Simulation summary

LDA run on ordered HfGe₀.₅Si₀.₅O₄ [I4̄, no. 82] finished: effective mass of electrons = 1.17 m₀
PBE run on ordered CuIn₀.₅Al₀.₅O₂ [P2/m, no. 10] finished: effective mass of electrons = 0.52 m₀
rSCAN run on ScAl3O6 [R3], -1% biaxial strain in the (0001) plane finished: effective mass of electrons = 2.59 m₀
RPBE+D3 run on ordered Mg₀.₅Zn₀.₅SnO₃ [R3, no. 146] finished: effective mass of electrons = 0.25 m₀
PBE run on ScGa₃B₄O₁₂ [R32, no. 155] (remark: doubtful) finished: effective mass of electrons = 7.42 m₀
GFN1-xTB (tight binding) run on GeSi3 [P3m1], +2.4% biaxial strain in the (0001) plane finished: effective mass of electrons = 0.31 m₀
PBE run on ordered WSe₁.₅Te₀.₅, atomically thin sheet finished: effective mass of electrons = 0.42 m₀
r²SCAN+rVV10 run on BN (boron nitride) [Fmm2, no. 42], +2.4% strain along the [100] axis, no transverse cell relaxation finished: effective mass of electrons = 0.47 m₀
r²SCAN+rVV10 run on ZrSiC2 [P63mc] finished: effective mass of electrons = 0.49 m₀
PBEsol run on La3Al3N2O6 [Cm] finished: effective mass of electrons = 0.46 m₀
PBEsol run on Hf2ZrO6 [P-3m1] finished: effective mass of electrons = 0.93 m₀
PBE+D3(BJ) run on BiSbSeTe2 [Cm], +2% biaxial strain in the (001) plane, other dimensions held (remark: doubtful: the gap is so narrow that the bands may be inverted) finished: effective mass of electrons = 0.11 m₀
r²SCAN+rVV10 run on ordered Mo₀.₂₅W₀.₇₅S₀.₅Se₁.₅, atomically thin sheet, in-plane εxx = εyy = +2% finished: effective mass of electrons = 0.34 m₀
rev-vdW-DF2 run on orthorhombic germanium selenide, -0.75% [001] uniaxial strain finished: effective mass of electrons = 0.23 m₀
PBE run on ordered Ga₀.₂Al₀.₈As [R3m, no. 160] finished: effective mass of electrons = 0.08 m₀
r2SCAN run on CO₂ (carbon dioxide) [C2/c, no. 15] finished: effective mass of electrons = 0.97 m₀